Simulation summary

- La1 Ru1 Sc1 Si2 (space group I-4m2, no. 119): DFT (r2SCAN) plasma energy 3.28 eV, RMS Fermi velocity 3.99 ×10⁵ m/s, ρ0 × λ 19.3 ×10⁻¹⁶ Ω m², minimum plasma frequency 2.47 eV, ωp,max 3.61 eV, ρλ product along the best axis 16.7 ×10⁻¹⁶ Ω m²
- BaMg6Al2 (space group P4/mmm): DFT (r2SCAN) plasma energy 4.84 eV, RMS Fermi velocity 7.71 ×10⁵ m/s, ρ0 × λ 17.0 ×10⁻¹⁶ Ω m², minimum plasma frequency 4.72 eV, ωp,max 5.06 eV, ρλ product along the best axis 15.4 ×10⁻¹⁶ Ω m²
- Ca1 Pt4 Si12 (space group Im-3, no. 204): DFT (r2SCAN) plasma energy 3.99 eV, RMS Fermi velocity 4.51 ×10⁵ m/s, ρ0 × λ 15.2 ×10⁻¹⁶ Ω m²
- Ba4 Cu1 (space group I4/m, no. 87): DFT (r2SCAN) plasma energy 1.74 eV, RMS Fermi velocity 2.55 ×10⁵ m/s, ρ0 × λ 45.0 ×10⁻¹⁶ Ω m², minimum plasma frequency 1.28 eV, ωp,max 2.41 eV, ρλ product along the best axis 25.4 ×10⁻¹⁶ Ω m²
- Ce3 Na1 O8 Rb4 (space group R-3m, no. 166): r2SCAN+U plasma energy 0.24 eV, RMS Fermi velocity 0.23 ×10⁵ m/s, ρ0 × λ 207 ×10⁻¹⁶ Ω m², minimum plasma frequency 0.08 eV, ωp,max 0.29 eV, ρλ product along the best axis 145 ×10⁻¹⁶ Ω m²
- Ga3 Pd1 Rh2 Sc3 (space group P-62m, no. 189): DFT (r2SCAN) plasma energy 3.70 eV, RMS Fermi velocity 4.05 ×10⁵ m/s, ρ0 × λ 15.8 ×10⁻¹⁶ Ω m², minimum plasma frequency 3.60 eV, ωp,max 3.89 eV, ρλ product along the best axis 15.7 ×10⁻¹⁶ Ω m²
- C2 F1 Y4 (space group Imma, no. 74): DFT (r2SCAN) plasma energy 2.85 eV, RMS Fermi velocity 3.82 ×10⁵ m/s, ρ0 × λ 23.8 ×10⁻¹⁶ Ω m², minimum plasma frequency 2.57 eV, ωp,max 3.31 eV, ρλ product along the best axis 17.6 ×10⁻¹⁶ Ω m²
- Ba1 Rh2 Zn5 (space group Immm, no. 71): DFT (r2SCAN) plasma energy 4.31 eV, RMS Fermi velocity 5.91 ×10⁵ m/s, ρ0 × λ 16.9 ×10⁻¹⁶ Ω m², minimum plasma frequency 3.42 eV, ωp,max 5.06 eV, ρλ product along the best axis 12.4 ×10⁻¹⁶ Ω m²
- AgSe3 (space group I4/mmm): DFT (r2SCAN) plasma energy 7.69 eV, RMS Fermi velocity 9.42 ×10⁵ m/s, ρ0 × λ 8.83 ×10⁻¹⁶ Ω m², minimum plasma frequency 7.49 eV, ωp,max 7.78 eV, ρλ product along the best axis 8.75 ×10⁻¹⁶ Ω m²
- Mo4 Ru1 Zr9 (space group P6_3/mmc, no. 194): DFT (r2SCAN) plasma energy 2.27 eV, RMS Fermi velocity 2.32 ×10⁵ m/s, ρ0 × λ 24.6 ×10⁻¹⁶ Ω m², minimum plasma frequency 2.19 eV, ωp,max 2.43 eV, ρλ product along the best axis 22.2 ×10⁻¹⁶ Ω m²
- Ca1 Cu1 Ru1 (space group Imma, no. 74): DFT (r2SCAN) plasma energy 4.98 eV, RMS Fermi velocity 6.16 ×10⁵ m/s, ρ0 × λ 13.1 ×10⁻¹⁶ Ω m², minimum plasma frequency 2.75 eV, ωp,max 7.22 eV, ρλ product along the best axis 6.98 ×10⁻¹⁶ Ω m²
- Cu1 Ge1 Pd1 Pt1 (space group F-43m, no. 216): DFT (r2SCAN) plasma energy 7.12 eV, RMS Fermi velocity 7.83 ×10⁵ m/s, ρ0 × λ 7.71 ×10⁻¹⁶ Ω m²
- Nb2 Pt6 Ru1 (space group C2/m, no. 12): DFT (r2SCAN) plasma energy 3.62 eV, RMS Fermi velocity 3.75 ×10⁵ m/s, ρ0 × λ 15.1 ×10⁻¹⁶ Ω m², minimum plasma frequency 3.43 eV, ωp,max 3.79 eV, ρλ product along the best axis 14.1 ×10⁻¹⁶ Ω m²
- As1 Sn5 Te4 (space group I4, no. 79): r2SCAN+rVV10 plasma energy 4.06 eV, RMS Fermi velocity 7.32 ×10⁵ m/s, ρ0 × λ 23.6 ×10⁻¹⁶ Ω m², minimum plasma frequency 3.44 eV, ωp,max 4.34 eV, ρλ product along the best axis 20.8 ×10⁻¹⁶ Ω m²
- Ga2 N1 Ta3 (space group P4_132, no. 213): DFT (r2SCAN) plasma energy 1.89 eV, RMS Fermi velocity 2.67 ×10⁵ m/s, ρ0 × λ 41.0 ×10⁻¹⁶ Ω m²
- Ni1 Rh2 Ta1 (space group P4/mmm, no. 123): DFT (r2SCAN) plasma energy 4.23 eV, RMS Fermi velocity 5.03 ×10⁵ m/s, ρ0 × λ 15.4 ×10⁻¹⁶ Ω m², minimum plasma frequency 3.72 eV, ωp,max 4.46 eV, ρλ product along the best axis 13.8 ×10⁻¹⁶ Ω m²
- Ge1 In1 Pt2 Sr1 (space group P4/nmm, no. 129): DFT (r2SCAN) plasma energy 4.99 eV, RMS Fermi velocity 6.32 ×10⁵ m/s, ρ0 × λ 13.0 ×10⁻¹⁶ Ω m², minimum plasma frequency 4.40 eV, ωp,max 5.26 eV, ρλ product along the best axis 11.3 ×10⁻¹⁶ Ω m²
- Al1 Mo1 Nb1 Ti1 (space group F-43m, no. 216): DFT (r2SCAN) plasma energy 1.20 eV, RMS Fermi velocity 3.23 ×10⁵ m/s, ρ0 × λ 122 ×10⁻¹⁶ Ω m²
- As1 P2 S3 Y6 (space group C2/m, no. 12): DFT (r2SCAN) plasma energy 4.55 eV, RMS Fermi velocity 7.56 ×10⁵ m/s, ρ0 × λ 18.8 ×10⁻¹⁶ Ω m², minimum plasma frequency 4.22 eV, ωp,max 4.89 eV, ρλ product along the best axis 16.7 ×10⁻¹⁶ Ω m²
- BaMg2Ru2O7 (space group I4/mmm): DFT (r2SCAN) plasma energy 2.94 eV, RMS Fermi velocity 4.98 ×10⁵ m/s, ρ0 × λ 28.9 ×10⁻¹⁶ Ω m², minimum plasma frequency 0.05 eV, ωp,max 3.60 eV, ρλ product along the best axis 19.3 ×10⁻¹⁶ Ω m²
- PtCuAu6 (space group P4/mmm): DFT (r2SCAN) plasma energy 6.64 eV, RMS Fermi velocity 9.54 ×10⁵ m/s, ρ0 × λ 11.6 ×10⁻¹⁶ Ω m², minimum plasma frequency 6.46 eV, ωp,max 6.73 eV, ρλ product along the best axis 11.2 ×10⁻¹⁶ Ω m²
- Mn3 Ru3 V2 (space group R3m, no. 160): DFT (r2SCAN) plasma energy 2.85 eV, RMS Fermi velocity 2.63 ×10⁵ m/s, ρ0 × λ 19.0 ×10⁻¹⁶ Ω m², minimum plasma frequency 2.83 eV, ωp,max 2.91 eV, ρλ product along the best axis 18.6 ×10⁻¹⁶ Ω m²
- Ca2 Ge5 Ir3 (space group Ibam, no. 72): DFT (r2SCAN) plasma energy 2.72 eV, RMS Fermi velocity 3.95 ×10⁵ m/s, ρ0 × λ 27.9 ×10⁻¹⁶ Ω m², minimum plasma frequency 2.59 eV, ωp,max 2.94 eV, ρλ product along the best axis 24.3 ×10⁻¹⁶ Ω m²
- Al1 Cu1 Sr2 Zn6 (space group R-3m, no. 166): DFT (r2SCAN) plasma energy 3.52 eV, RMS Fermi velocity 4.58 ×10⁵ m/s, ρ0 × λ 19.5 ×10⁻¹⁶ Ω m², minimum plasma frequency 3.30 eV, ωp,max 3.62 eV, ρλ product along the best axis 18.2 ×10⁻¹⁶ Ω m²
- Ag2 Ca1 La1 (space group Fm-3m, no. 225): DFT (r2SCAN) plasma energy 4.37 eV, RMS Fermi velocity 4.92 ×10⁵ m/s, ρ0 × λ 13.6 ×10⁻¹⁶ Ω m²
- ScCu (space group Cmcm): DFT (r2SCAN) plasma energy 3.48 eV, RMS Fermi velocity 3.15 ×10⁵ m/s, ρ0 × λ 13.9 ×10⁻¹⁶ Ω m², minimum plasma frequency 2.80 eV, ωp,max 3.86 eV, ρλ product along the best axis 12.1 ×10⁻¹⁶ Ω m²
- Si2 Ti2 V1 (space group P4/mbm, no. 127): DFT (r2SCAN) plasma energy 2.48 eV, RMS Fermi velocity 2.96 ×10⁵ m/s, ρ0 × λ 24.9 ×10⁻¹⁶ Ω m², minimum plasma frequency 2.46 eV, ωp,max 2.52 eV, ρλ product along the best axis 23.6 ×10⁻¹⁶ Ω m²
- Ce3MnBi5 (space group P63/mcm): r2SCAN+rVV10 plasma energy 3.03 eV, RMS Fermi velocity 4.14 ×10⁵ m/s, ρ0 × λ 29.0 ×10⁻¹⁶ Ω m², minimum plasma frequency 2.11 eV, ωp,max 4.32 eV, ρλ product along the best axis 17.1 ×10⁻¹⁶ Ω m²
- UOS (space group P4/nmm): DFT (r2SCAN) plasma energy 0.37 eV, RMS Fermi velocity 1.80 ×10⁵ m/s, ρ0 × λ 700 ×10⁻¹⁶ Ω m², minimum plasma frequency 0.12 eV, ωp,max 0.45 eV, ρλ product along the best axis 490 ×10⁻¹⁶ Ω m²
- YPd8P2 (space group C2/m): DFT (r2SCAN) plasma energy 3.48 eV, RMS Fermi velocity 4.32 ×10⁵ m/s, ρ0 × λ 18.8 ×10⁻¹⁶ Ω m², minimum plasma frequency 3.20 eV, ωp,max 3.75 eV, ρλ product along the best axis 16.4 ×10⁻¹⁶ Ω m²
- Heusler Ni2MnSb (space group Fm-3m, no. 225): DFT (r2SCAN) plasma energy 5.27 eV, RMS Fermi velocity 5.24 ×10⁵ m/s, ρ0 × λ 10.7 ×10⁻¹⁶ Ω m², transport spin polarization 60 %
- V2NiPd9 (space group P4/mmm): DFT (r2SCAN) plasma energy 3.07 eV, RMS Fermi velocity 2.11 ×10⁵ m/s, ρ0 × λ 12.5 ×10⁻¹⁶ Ω m², minimum plasma frequency 2.21 eV, ωp,max 3.41 eV, ρλ product along the best axis 10.4 ×10⁻¹⁶ Ω m²